Calculated properties

crystal; system; theory; remark; isotropic ¹⁹⁵Pt hyperfine coupling constant A_iso [MHz]
silicon; Pt–Sn complex (Pt_{Si}–Sn_{Si}), charge -1, spin 1/2, about C1 symmetry, nucleus: Pt with 3 Si at 2.31 Å and 1 Sn at 2.56 Å, part of the defect and with the most spin; r2SCAN on HSE06 geometries; "transition-metal guests' couplings missed their lab check; sensitive to the k-mesh; much of the isotropic part may be the PAW potential's error; rough, as it's sensitive to the k-mesh; the orbital term is left out, and may be large; in a test radical the isotropic part was over 25% off the all-electron value"; -271